PBEsol predicts that Si: silicon with 1 C, 1 N and 2 H added, and 1 Si removed, in charge state −1, structure 1213b7 has an energy relative to the starting structure of -0.14 eV.